- ordered Ga0.5Al0.5Sb [P-4m2, tetragonal], interstitial Ru atom, an ordered alloy: hybrid DFT (HSE06) closest ruthenium–aluminum distance, charge state +1 2.67 Å